First-principles data

According to DFT-r2SCAN, orthorhombic NaNi34Zn23GaGe5 (space group No. 65) has a signed distance to the hull of all other phases (positive above) of 41 meV atom⁻¹, a cohesive energy of the solid of 3.58 eV atom⁻¹ and a density of states at the Fermi energy of 0.38 per eV per atom.
At the DFT-r2SCAN level, hexagonal CsInC4 (cesium indium carbide) (space group No. 191) shows a calculated density of 3.80 g/cm^3, a signed distance to the hull of all other phases (positive above) of 10 meV atom⁻¹, a cohesive energy of the solid of 5.71 eV atom⁻¹ and a density of states at the Fermi energy of 0.35 per eV per atom.
According to DFT-r2SCAN, CaGa (space group I41/amd) has a mean formation energy of a set of vacancies of 1.48 eV.
According to DFT-r2SCAN, a (0001) slab of rhombohedral Na2Hf3N4 (sodium hafnium nitride) (space group No. 166) has a specific surface energy of 0.46 J m-2.
At the DFT-HSE06 level, monoclinic La2Te3O12 (space group No. 15) shows a calculated band gap Eg of 4.35 eV.
At the DFT-r2SCAN level, trigonal LaIn5(BO3)6 (space group No. 147) shows a magnetization M of 0.00 Bohr magnetons per atom.
At the r2SCAN+rVV10 level, a (01-15) slab of rhombohedral GaAlSb2 (gallium aluminum antimonide) (space group No. 160) (remark: may be polar) shows a specific surface energy of 0.90 J m-2.
According to DFT-r2SCAN, SrLa12Sn2TcO24 (space group P-1) has an E_form of -3.21 eV atom⁻¹.
At the DFT-HSE06 level, trigonal NaLiSc2Te4 (sodium lithium scandium telluride) (space group No. 156) shows a calculated minimum direct band gap of 1.09 eV and a calculated E_gap with SO coupling of 0.17 eV.
At the DFT-r2SCAN level, the hexagonal Zr3Ir3SiB2(30-31) surface (space group No. 189) shows a specific surface energy of 2.45 J m-2.
At the derived from HSE06, and from the study of doping limits (r2SCAN, against HSE06's band edges) level, α-CdP2 shows a Fermi energy range ΔEF between the two doping limits of 2.50 eV.
According to DFT-r2SCAN, orthorhombic CsLaMgTe3 (cesium lanthanum magnesium telluride) (space group No. 63) has a bulk modulus B0 of 17 GPa.
At the r2SCAN+D4 level, the trigonal Sb4Te(0001) surface (space group No. 164) shows a work function Φ of 4.10 eV.
At the r2SCAN+U+rVV10 level, tetragonal Ba4Ti2O7(O2) (space group No. 123) shows a magnetization M of 0.00 Bohr magnetons per atom.
According to r2SCAN+rVV10, tetragonal Sr2Ca2Be3(SO4)F12 (space group No. 81) has a calculated density of 3.65 g/cm^3, a signed distance to the hull of all other phases (positive above) of 22 meV atom⁻¹ and a cohesive energy of the solid of 5.44 eV atom⁻¹.
At the r2SCAN+rVV10 level, monoclinic CsSc9Hf5S24 (cesium scandium hafnium sulfide) (space group No. 10) shows an E_form of -2.02 eV atom⁻¹.
At the DD-RSH-CAM with spin-orbit coupling level, orthorhombic Ca2SnO4 (calcium tin oxide) (space group No. 55) shows a calculated DD-RSH-CAM minimum direct gap minus fundamental gap of 0.19 eV.
At the DFT-r2SCAN level, Tb4Al13 (space group Im-3m) shows an E_form of -0.40 eV atom⁻¹.
At the r2SCAN+rVV10 level, bulk Janus 3R-MoSeS shows an E_form of -0.87 eV atom⁻¹.
At the DFT-HSE06 level, monoclinic Ca2Pt(OH)2S2 (space group No. 12) shows a calculated minimum direct band gap of 2.28 eV.
According to r2SCAN+rVV10, AcCdAsSe (space group Pmmn) has a calculated density of 7.15 g/cm^3, a signed distance to the hull of all other phases (positive above) of 20 meV atom⁻¹ and a cohesive energy of the solid of 4.09 eV atom⁻¹.
At the r2SCAN+U, without spin-orbit coupling, over all directions level, InVI3 (space group Cmcm) shows an electron band mass of 4.37 m₀.
According to DFT-r2SCAN, MgHf12N6S12 (space group P-31m) has a magnetization M of 0.00 Bohr magnetons per atom.
According to r2SCAN+rVV10, triclinic Zn11SnTe8Se4 (space group No. 1) has a calculated density of 5.60 g/cm^3, a signed distance to the hull of all other phases (positive above) of 60 meV atom⁻¹ and a cohesive energy of the solid of 2.75 eV atom⁻¹.